DFT results

Ba2MnSnO6 (P-3m1), +1% uniaxial strain along [0001] / RPBE / largest on-site spin moment 2.766 μ_B